Simulation summary

Calculations on O segregated to the Σ75 (3 4̄ 0)/(2 1̄1 10) asymmetric grain boundary (52.2°) in fcc Cu (lowest-energy structure located, 8.34 solutes per nm²) with r2SCAN (remark: not checked against measurements; a lower structure may exist) yield a segregation energy from its most stable site in bulk Cu (negative if bound) (mean per solute atom) of -1.28 eV.